formula	symmetry	system	functional	result	lab value
Mg6Si2N	Fm-3m	(111) surface, 9.8 Å film	HSE06	calculated VBM–CBM gap 0.6 eV	-
magnesium orthogermanate (Mg$_2$GeO$_4$)	Imma, no. 74	bismuth-for-germanium substitution (Bi$_\text{Ge}$), with 12.5% bismuth	LDA	calculated largest spacing between adjacent energy levels near the Fermi level 1.455 eV; calculated E$_{LUMO}$ − E$_{HOMO}$ 0.000 eV	Mg2GeO4 (spinel, Fd-3m): optical gap = 5.1 eV (film, spectroscopic ellipsometry)
Cu$_4$Sr$_2$GeP$_3$	P$\bar{4}$m2, no. 115	neutral vacant copper site (Va$_\text{Cu}$) (site 2 of 3), relative to the pure elements, supercell of 40 atoms	PBEsol	energy of formation 0.9 eV	-
PtSrBaSi	R3m, no. 160	-	PBEsol	DOS near E$_F$ (about ±0.2 eV) 0.807 states/eV per atom; average Fermi velocity 2.618 10⁵ m/s	-